Computed values

MACE-MPA-0+D3(BJ) (machine-learned potential) run on rubidium metaarsenite (RbAsO₂) (Pbcm, orthorhombic) finished: E_f = -1.7 eV/atom
DFT (PBE) run on Fe (I4/mmm), neutral H interstitial, 32-atom cell finished: N(E) within ~0.4 eV of E_F = 1.251 states/eV per atom, spin polarization P close to the Fermi level = 1.35 %, cell spin magnetic moment = 0.473 μB, largest local magnetic moment (spin contribution) = 1.697 μB
PET-MAD-S 1.6 (machine-learned potential) run on CuAl (R3̄m, rhombohedral), tin-for-aluminum substitution, on 1 of 16 sublattice sites finished: substitution energy = 1.1 eV
DFT (LDA) run on ScSb₃Te₆ (Cm, monoclinic), neutral vacancy on the tellurium sublattice (site 4 of 6), supercell size: 30 atoms, reference: pure elements (remark: doubtful: it includes the strain energy of another functional's geometry) finished: formation energy E_f = 1.5 eV